{"compound": "α-cristobalite silica", "space_group": "P4₁2₁2", "system": "[001] axis strained uniaxially by +2%", "method": "non-SCC DFTB (tight binding)", "energy relative to the unstrained cell [meV/atom]": 0.637, "uniaxial stress, positive in tension [GPa]": 0.779}
{"compound": "AuAlS₂", "space_group": "P2/c", "system": "+2.25% uniaxial deformation along [001], cell otherwise fixed", "method": "r2SCAN meta-GGA", "energy relative to the unstrained cell [meV/atom]": 3.983, "uniaxial stress, positive in tension [GPa]": 2.934}
{"compound": "zinc-blende CdTe", "space_group": "F-43m", "system": "+1.5% shear strain between [110] and [001]", "method": "bond-order (force field)", "energy relative to the unstrained cell [meV/atom]": 0.473, "shear stress [GPa]": 0.296}
{"compound": "InBPSb", "space_group": "R3m", "system": "[0001] axis strained uniaxially by -0.5%", "method": "MACE-MPA-0+D3(BJ) (machine-learned potential)", "energy relative to the unstrained cell [meV/atom]": 0.223, "uniaxial stress, positive in tension [GPa]": -0.625}
{"compound": "barium nickelate", "space_group": "P6₃mc", "system": "[112̄0] axis strained uniaxially by +3%", "method": "r2SCAN meta-GGA", "remark": "doubtful", "energy relative to the unstrained cell [meV/atom]": 4.915, "uniaxial stress, positive in tension [GPa]": 3.847}
{"compound": "Ag₂HgBr₂I₂", "space_group": "P1", "system": "(010) biaxial strain, ε = +0.75%", "method": "AM05", "energy relative to the unstrained cell [meV/atom]": 0.174, "mean in-plane stress, positive in tension [GPa]": 0.106}
{"compound": "W₂S₃Te", "space_group": "P3m1", "system": "[112̄0] axis strained uniaxially by -2%", "method": "rVV10", "energy relative to the unstrained cell [meV/atom]": 5.059, "uniaxial stress, positive in tension [GPa]": -4.079}
{"compound": "HfPt₃S₈", "space_group": "P3̄m1", "system": "(0001) biaxial strain, ε = -1.5%", "method": "r²SCAN+D3(BJ)", "energy relative to the unstrained cell [meV/atom]": 5.959, "mean in-plane stress, positive in tension [GPa]": -3.283}
{"compound": "Cs2KRbCa4Sb4", "space_group": "I4mm", "system": "-0.5% uniaxial strain along [100]", "method": "DFT (PBEsol)", "energy relative to the unstrained cell [meV/atom]": 0.098, "uniaxial stress, positive in tension [GPa]": -0.156}
{"compound": "rhombohedral ZIS", "space_group": "R3m", "system": "(0001) biaxial strain, ε = +0.5%", "method": "r²SCAN+D3(BJ)-ATM", "energy relative to the unstrained cell [meV/atom]": 0.462, "mean in-plane stress, positive in tension [GPa]": 0.651}
{"compound": "HfMoSn₂S₈", "space_group": "C2/m", "system": "+1.5% biaxial (010) strain at constant perpendicular cell length", "method": "PET-OMat-S (machine-learned potential)", "energy relative to the unstrained cell [meV/atom]": 3.000, "mean in-plane stress, positive in tension [GPa]": 1.296}
{"compound": "montroydite (HgO)", "space_group": "Pnma", "system": "+2% biaxial strain in the (001) plane", "method": "rVV10", "energy relative to the unstrained cell [meV/atom]": 3.484, "mean in-plane stress, positive in tension [GPa]": 1.640}
{"compound": "InSb-IV", "space_group": "Cmcm", "system": "+1.2% uniaxial strain along [100]", "method": "PET-OMat-S (machine-learned potential)", "energy relative to the unstrained cell [meV/atom]": 1.175, "uniaxial stress, positive in tension [GPa]": 1.026}
{"compound": "BaTiO3", "space_group": "Amm2", "system": "+3.38% shear strain between [100] and [001]", "method": "PET-OMat-S+D3(BJ) (machine-learned potential)", "energy relative to the unstrained cell [meV/atom]": 4.106, "shear stress [GPa]": 3.294}
{"compound": "Ca3SnF2", "space_group": "Cmcm", "system": "-0.8% biaxial strain in the (001) plane", "method": "PET-MAD-S 1.6 (machine-learned potential)", "energy relative to the unstrained cell [meV/atom]": 0.688, "mean in-plane stress, positive in tension [GPa]": -0.627}
{"compound": "Be₂SnSiAs₄", "space_group": "I4̄", "system": "(110) biaxial strain, ε = -1.6%", "method": "PET-OMat-S (machine-learned potential)", "energy relative to the unstrained cell [meV/atom]": 5.205, "mean in-plane stress, positive in tension [GPa]": -2.548}
{"compound": "gamma′-tetranickel nitride", "system": "(001) biaxial strain, ε = -1.2%", "method": "CHGNet 0.3.0 (machine-learned potential)", "energy relative to the unstrained cell [meV/atom]": 2.483, "mean in-plane stress, positive in tension [GPa]": -3.775}
{"compound": "Be₂SnSiP₄", "space_group": "I4̄", "system": "(001) biaxial strain, ε = +3%", "method": "r2SCAN meta-GGA", "energy relative to the unstrained cell [meV/atom]": 15.91, "mean in-plane stress, positive in tension [GPa]": 4.466}
{"compound": "BeCdGeS3O", "space_group": "P1", "system": "+1% biaxial strain in the (010) plane", "method": "r2SCAN meta-GGA", "energy relative to the unstrained cell [meV/atom]": 1.291, "mean in-plane stress, positive in tension [GPa]": 1.091}
{"compound": "CaMg₂CdO₄", "space_group": "Cmmm", "system": "(001) biaxial strain, ε = +1.5%", "method": "PET-OMat-S (machine-learned potential)", "energy relative to the unstrained cell [meV/atom]": 4.039, "mean in-plane stress, positive in tension [GPa]": 3.539}
{"compound": "Ga₃AlN₄", "space_group": "P3m1", "system": "(0001) biaxial strain, ε = +1.2%", "method": "PET-MAD-S 1.6 (machine-learned potential)", "energy relative to the unstrained cell [meV/atom]": 4.270, "mean in-plane stress, positive in tension [GPa]": 5.035}
{"compound": "K₂MgH₃F", "space_group": "Immm", "system": "(001) biaxial strain, ε = +2%", "method": "r2SCAN meta-GGA", "energy relative to the unstrained cell [meV/atom]": 2.668, "mean in-plane stress, positive in tension [GPa]": 1.322}
{"compound": "Y6InBiO2", "space_group": "Fm-3m", "system": "+1% uniaxial strain along [110]", "method": "PET-OMAD-S (machine-learned potential)", "energy relative to the unstrained cell [meV/atom]": 0.783, "uniaxial stress, positive in tension [GPa]": 1.129}
{"compound": "A15 V3Au", "space_group": "Pm-3n", "system": "-2.4% biaxial strain in the (001) plane", "method": "HSE06 hybrid DFT", "energy relative to the unstrained cell [meV/atom]": 27.73, "mean in-plane stress, positive in tension [GPa]": -13.85}
{"compound": "rhombohedral tricalcium silicate", "system": "[0001] axis strained uniaxially by -0.5%", "method": "PET-MAD-S 1.6+D3(BJ) (machine-learned potential)", "energy relative to the unstrained cell [meV/atom]": 0.140, "uniaxial stress, positive in tension [GPa]": -0.698}
{"compound": "Cs₅AgCl₄", "space_group": "I4/mmm", "system": "[001] axis strained uniaxially by -1.6%", "method": "r²SCAN+SOC", "energy relative to the unstrained cell [meV/atom]": 1.076, "uniaxial stress, positive in tension [GPa]": -0.499}
{"compound": "SnTaNbO₆", "space_group": "Cm", "system": "(001) biaxial strain, ε = -0.5%", "method": "DFT (PBEsol)", "energy relative to the unstrained cell [meV/atom]": 0.458, "mean in-plane stress, positive in tension [GPa]": -1.021}
{"compound": "GaAl₃PAs₃", "space_group": "Amm2", "system": "(001) biaxial strain, ε = -3%", "method": "GFN1-xTB (tight binding)", "energy relative to the unstrained cell [meV/atom]": 11.79, "mean in-plane stress, positive in tension [GPa]": -2.992}
{"compound": "BSi₂As", "space_group": "I4̄2d", "system": "(001) biaxial strain, ε = -0.75%", "method": "DFT (PBEsol)", "energy relative to the unstrained cell [meV/atom]": 1.368, "mean in-plane stress, positive in tension [GPa]": -1.678}
{"compound": "PbTe", "space_group": "P63/mmc", "system": "-1.6% uniaxial strain along [11-20]", "method": "MS2", "energy relative to the unstrained cell [meV/atom]": 0.903, "uniaxial stress, positive in tension [GPa]": -0.525}
{"compound": "Al₃PAs₂", "space_group": "P3m1", "system": "[11̄00] axis strained uniaxially by +2%", "method": "r²SCAN-L", "energy relative to the unstrained cell [meV/atom]": 3.020, "uniaxial stress, positive in tension [GPa]": 2.331}
{"compound": "delafossite LaCuO₂", "space_group": "R3̄m", "system": "(0001) biaxial strain, ε = -1.2%", "method": "PET-OMAD-S (machine-learned potential)", "energy relative to the unstrained cell [meV/atom]": 2.598, "mean in-plane stress, positive in tension [GPa]": -1.619}